{"formula": "Mn2Ir5GeB2", "sg": "P4/mbm, tetragonal", "xc": "r2SCAN", "density of states at the Fermi level [per eV per atom]": 0.16}
{"formula": "SrGa4Sn4", "sg": "P4_2/nmc, tetragonal", "xc": "r2SCAN", "density of states at the Fermi level [per eV per atom]": 0.32}